r2SCAN+rVV10 run on phosphosilicate glass (PSG) with P:Si = 1:8 (Si32P4O74 model), reaction P=O + HCl → P(Cl)-OH of one molecule with one P=O bond, at one 1.45 Å bond picked for a low transition state and for a low product, with the attacked P bonded to 4 O, and the double bond's O to 1 P, at the transition state (remark: the glass is a bond-switching model; a higher saddle may lie on the way) finished: Bader charge of the attacked P = 3.76 e, Bader charge of the double bond's O = -1.42 e, Bader charge of the molecule's Cl = -0.70 e, Bader charge of the transferred H = 0.67 e